Simulation summary

AlN, Zr(Al)–H(i) pair, charge +1, spin 1/2, about Cs symmetry, nucleus: Al with 4 N at 1.88 to 1.90 Å, 3.92 Å from the atom with the most spin, mean of 2 alike
functional: r2SCAN on HSE06 geometries
remark: this charge is never the stable one; the isotropic part lacks core polarization
isotropic ²⁷Al hyperfine coupling a: 27.6 MHz
axial ²⁷Al hyperfine coupling b (A∥ = a + 2b): 3.30 MHz

α-Al2O3 [R-3c], Be on Al's site, charge 0, spin 1/2, about C1 symmetry, nucleus: Al with 6 O at 1.85 to 1.96 Å, 1.9 Å from the atom with the most spin
functional: DD-PBE0 on HSE06 geometries
remark: the isotropic part lacks core polarization
isotropic ²⁷Al hyperfine coupling a: -19.0 MHz
axial ²⁷Al hyperfine coupling b (A∥ = a + 2b): 1.10 MHz